Calculated properties

[DFT-LDA] YHOSe (space group P21/m), (010) surface, 11.8 Å film (remark: doubtful: it includes the strain energy of another functional's geometry): specific surface energy = 0.86 J/m2
[vdW-DF-cx] CsCl-type CaPd (110) surface, film thickness 14.7 Å (remark: doubtful: it includes the strain energy of another functional's geometry): specific surface energy = 0.95 J/m2